Simulation summary

Q: What does r²SCAN+rVV10 give for one HF molecule in SiO₂ glass (lowest-energy site in one cell, centered 2.58 Å from the nearest atom of the pristine glass, shortest contact H–O 1.67 Å) (remark: not checked against measurements; a learned potential made the glass)?
A: The E_sol (vs. free gas, < 0 if bound) is -0.48 eV and the ΔZPE of dissolution is 0.07 eV.